{"formula": "reaction Rh(acac)(CO)2* + O* → Rh(acac)(CO)* + CO2* on Rh(111) precovered with 7.6 O per nm²", "case": "1.57 nm² cell, acac: acetylacetonate", "xc": "RPBE//rev-vdW-DF2", "remark": "the layer rearranges into a higher form than its reference, and a lower one may exist; the search may have missed a lower arrangement of the layer; the barrier may be too low, as DFT didn't follow the whole path; DFT didn't follow the whole path", "E_a relative to separately adsorbed reactants [eV]": 1.13}